DFT results

Q: What does DD-r2SCAN give for the hydrogen-vacancy pair (H$_\text{i}$–Va$_\text{C}$) in 4H-carborundum (at the k site of C, total magnetic moment 0 μ_B for q = +1 and 1 μ_B for q = 0)?
A: The (+/0) defect level above the top of the valence band is 2.06 eV and the (+/0) defect level below the bottom of the conduction band is 1.44 eV.

Task: estimate the HSE06 hybrid DFT result for Cr on Ge's site in cristobalite-like GeSe2 (I-42d) (remark: less sure for a partly filled d or f shell; a charge may not be stable; the host's gap may be too narrow; this method missed its lab check).
Answer: (+/0) defect level above the top of the valence band 0.01 eV

Q: What does rev-vdW-DF2 give for isolated Hf adatom on an unsupported 1T-HfS$_{2}$ monolayer (remark: such values missed their lab check)?
A: The (0/-) defect level above the top of the valence band is 1.15 eV, the (0/-) defect level below the bottom of the conduction band is 0.07 eV, the ε(0/-1) − E$_{vac}$ is -5.37 eV, the (-/2-) defect level above the top of the valence band is 1.55 eV, the (-/2-) defect level below the bottom of the conduction band is -0.33 eV and the ε(-1/-2) − E$_{vac}$ is -4.97 eV.

Q: What does DD-r2SCAN give for Pt on Ga's site in zinc-blende GaAs (F-43m) (in its lowest form at each charge) (remark: the spin is unsure)?
A: The (+/0) defect level above the top of the valence band is 0.18 eV, the pressure coefficient of the (+1/0) transition level relative to the valence band maximum is 3 meV/GPa and the pressure dependence of the (+1/0) level depth below E$_{C}$, d(E$_{C}$ − E$_{T}$)/dP is 110 meV/GPa.

Task: estimate the DD-RSH-CAM result for a bismuth-for-magnesium substitution (BiMg) in ordered Mg$_{0.25}$Zn$_{0.75}$Se (P-43m) (alloy with ordered site occupancies) (remark: spin-orbit coupling matters here, and is left out; a lower state may be missing).
Answer: (+/0) defect level above the top of the valence band 2.64 eV, (+/0) defect level below the bottom of the conduction band 0.73 eV, (0/-) defect level above the top of the valence band 3.13 eV and (0/-) defect level below the bottom of the conduction band 0.25 eV

Task: estimate the DD-RSH-CAM result for a hafnium-for-gallium substitution (HfGa) in ordered Ga$_{0.75}$Al$_{0.25}$P (P-43m) (alloy with ordered site occupancies) (remark: spin-orbit coupling matters here, and is left out; less sure for a partly filled d or f shell; this method missed its lab check).
Answer: (+/0) defect level above the top of the valence band 1.70 eV and (+/0) defect level below the bottom of the conduction band 0.67 eV

Q: What does r2SCAN meta-GGA give for an extra Sr atom in porous organosilicate glass (SiCOH) with two methyl groups to three Si (mean over cells' lowest sites) (remark: not checked against measurements; the glass is a bond-switching model)?
A: The (2+/0) defect level above the top of the valence band is 3.72 eV.

Q: What does r2SCAN meta-GGA give for a cobalt-for-zinc substitution (CoZn) in zinc telluride (ZnTe) (total spin moment of 3 μB in the 0 charge state and 2 μB in the -1 charge state) (remark: this method missed its lab check)?
A: The (0/-) defect level above the top of the valence band is 1.18 eV and the (0/-) defect level below the bottom of the conduction band is 0.62 eV.

Task: estimate the r2SCAN with HSE06 band edges + a hydrogenic model with r2SCAN's band mass result for a magnesium-for-indium substitution (MgIn) in ordered In$_{0.25}$Al$_{0.75}$P (P-43m) (alloy with ordered site occupancies) (remark: the host's gap may be too narrow; this method missed its lab check).
Answer: (0/-) defect level above the top of the valence band 0.14 eV and (0/-) defect level below the bottom of the conduction band 2.26 eV

Q: What does DD-r2SCAN give for the zirconium-fluorine pair (ZrAl–FO) in corundum (aluminum(III) oxide) (ground-state structure at each charge state q) (remark: the spin is unsure; not checked against measurements)?
A: The (0/-) defect level above the top of the valence band is 7.90 eV, the pressure coefficient of the (0/-1) transition level relative to the valence band maximum is -2 meV/GPa and the pressure dependence of the (0/-1) level depth below E$_{C}$, d(E$_{C}$ − E$_{T}$)/dP is 52 meV/GPa.

Q: What does r2SCAN meta-GGA give for Co_i in a-C:H with 36 at.% H (average of the lowest-energy sites of the cells) (remark: not checked against measurements; the glass is a bond-switching model; charge or spin leaves the guest in some cells)?
A: The (+/0) defect level above the top of the valence band is 0.41 eV and the (0/-) defect level above the top of the valence band is 1.96 eV.

Task: estimate the DD-r2SCAN result for the sulfur-sulfur pair (SO–SO) in β-gallium sesquioxide (ground-state structure at each charge state q) (remark: the pair may not be bound; its two charges lie on unlike sites or axes; not checked against measurements).
Answer: (2+/0) defect level above the top of the valence band 2.81 eV, pressure coefficient of the (+2/0) transition level relative to the valence band maximum 9 meV/GPa and pressure dependence of the (+2/0) level depth below E$_{C}$, d(E$_{C}$ − E$_{T}$)/dP 36 meV/GPa

Q: What does r2SCAN with HSE06 band edges give for silicon at an interstitial site (Si$_\text{i}$) in ordered AlSb$_{0.125}$As$_{0.875}$ (F-43m) (alloy with ordered site occupancies) (remark: a lower state may be missing; a charge may not be stable)?
A: The (2+/+) defect level above the top of the valence band is 1.10 eV, the (2+/+) defect level below the bottom of the conduction band is 0.55 eV, the (+/0) defect level above the top of the valence band is 1.19 eV and the (+/0) defect level below the bottom of the conduction band is 0.46 eV.

Task: estimate the HSE06 hybrid DFT result for the copper-zirconium pair (Cu$_\text{i}$–Zr$_\text{Hf}$) in baddeleyite-type hafnium(IV) oxide (ground-state structure at each charge state q) (remark: not checked against measurements).
Answer: (+/-) defect level above the top of the valence band 4.76 eV, pressure coefficient of the (+1/-1) transition level relative to the valence band maximum 15 meV/GPa and pressure dependence of the (+1/-1) level depth below E$_{C}$, d(E$_{C}$ − E$_{T}$)/dP -14 meV/GPa

Task: estimate the DD-r2SCAN result for the oxygen-fluorine pair (O$_\text{i}$–F$_\text{i}$) in elemental silicon (Si) (total spin moment of 0 μB in the +1 charge state and 1 μB in the 0 charge state) (remark: one charge is never the lowest (negative U)).
Answer: (+/0) defect level above the top of the valence band 0.99 eV and (+/0) defect level below the bottom of the conduction band 0.16 eV

Q: What does HSE06 hybrid DFT give for hydrogen at an interstitial site (H$_\text{i}$) in cuprite red copper oxide (N↑ − N↓ equivalent to 0 μB at q = +1 and 1 μB at q = 0, higher-lying local minimum at q = +1)?
A: The (+/0) defect level above the top of the valence band is 0.36 eV and the (+/0) defect level below the bottom of the conduction band is 1.68 eV.